First-principles data

Compound; Symmetry; Functional; Remark; Formation energy per atom [eV/atom]; expt.
W2TaVC2; No. 8; r2SCAN+SOC; -; -0.25; -
Be5Zr; No. 191; PBEsol; -; -0.25; -
Cd4SSeTe2; Pmm2; r2SCAN; -; -0.52; -
Zr4RhIn; No. 123; vdW-DF2; -; -0.35; -
K2Ca2BiAs; No. 99; PBEsol; -; -0.77; -
GaSbTe3; No. 11; r2SCAN+rVV10; doubtful: it includes the strain energy of another functional's geometry; -0.15; -
ordered Mg0.5Zn0.5BeS2; No. 111; mBEEF; -; -1.16; -
V2WSi6; C222; HSE06; -; -0.47; -
Ca4Te3O; No. 221; PBEsol; -; -1.60; -
Mg2CdAu3Zn2; Immm; PBEsol; -; -0.34; -
Ba2SrWO6; No. 12; r2SCAN+D3(BJ)-ATM; doubtful: it includes the strain energy of another functional's geometry; -3.04; -
HfWNb2C4; No. 47; AM05; doubtful: it includes the strain energy of another functional's geometry; -0.55; -
Cd2Si2AsN3; No. 5; PBEsol; -; -0.40; -
ZrNb4VN6; No. 146; PET-OMat-S (machine-learned potential); -; -1.17; -
Cd2Mg5O7; No. 160; MACE-MPA-0 (machine-learned potential); -; -2.25; -
Cs2KInI4; No. 10; r2SCAN; -; -1.55; -
K2Li2SnTe4; No. 21; rev-vdW-DF2; -; -0.77; -
K2OsO2Br2Cl2; No. 69; HSE06; -; -1.25; -
Zr3TaSi4; No. 6; LDA; -; -0.89; -
CuAu-ordered CuInSe2; -; HSE06; doubtful: it includes the strain energy of another functional's geometry; -0.59; CuInSe2 (I-42d): formation enthalpy -200 kJ/mol
Rh2Ga2Ge; P-3m1; MACE-MPA-0 (machine-learned potential); -; -0.53; -
HfPt5; No. 65; PBEsol; -; -0.74; -
Rb2KTcO4; No. 82; r2SCAN+D3(BJ); -; -1.73; -
NaAlSe2; C2; r2SCAN; -; -1.18; -
NaBiTi2O6; Pmm2; SevenNet-l3i5 (machine-learned potential); -; -2.44; -
HfZr2Rh6Ga3; No. 71; AM05; doubtful: it includes the strain energy of another functional's geometry; -0.90; -
Ca2Pd3Sn2; No. 160; PET-OMAD-S (machine-learned potential); -; -0.73; -
Na3UO4; I4/mmm; HSE06; -; -2.58; Na3UO4 (phase not stated): formation enthalpy -483.6 kcal/mol
ZnPbP2; No. 115; PBEsol; -; 0.03; -
ZrAg5O3; No. 157; RPA@r2SCAN; -; -0.83; -
NaAu3HfTe4; No. 215; AM05+SOC; doubtful: it includes the strain energy of another functional's geometry; -0.40; -
ZrFe5; F-43m; r2SCAN; -; -0.12; -